At the r2SCAN+rVV10 level, the reaction As-As + HCl → As-Cl + H-As of one molecule with one As-As bond in amorphous As2Se3 network (at one 2.5 Å bond picked as typical, with the attacked As bonded to 2 Se and 1 As, and the leaving As to 2 Se and 1 As at angles of 89° and 101° to the bond, in the product) (remark: a learned potential made the glass) shows a distance from the attacked As to the leaving As of 4.64 Å, a distance from the attacked As to the molecule's Cl of 2.20 Å, a distance from the molecule's Cl to the transferred H of 2.60 Å and a distance from the leaving As to the transferred H of 1.54 Å.